Simulation summary

Crystal	Space group	Functional	Formation energy per atom [eV/atom]
Sc2RuN2O2	P-6m2	PBEsol	-1.66
HfGe2SiO8	P3	PBE	-2.32
AuInS3 (gold indium sulfide)	No. 15	PET-MAD-S 1.6 (machine-learned potential)	-0.35
VMoTe4 (vanadium molybdenum telluride)	No. 10	PET-OMat-S (machine-learned potential)	-0.22
PtIrNi2Si4 (platinum iridium nickel silicide)	No. 6	revPBE	-0.56
Cu-Pd-Sn compound Cu2PdSn	No. 225	PBEsol	-0.16
ordered Sc0.5Al0.5N	No. 156	PET-MAD-S 1.6 (machine-learned potential)	-1.70
TiPdTe2S2	No. 10	PBEsol	-0.58
PbCaRu2O6 (lead calcium ruthenium oxide)	No. 121	MACE-MPA-0 (machine-learned potential)	-1.48
Sr2HfSnO6 (strontium hafnium tin oxide)	No. 225	PBE	-2.74
Li2FeP2S6	P312	PET-OMat-S (machine-learned potential)	-0.59
Mg3Al2S6 (magnesium aluminum sulfide)	No. 146	r2SCAN	-1.46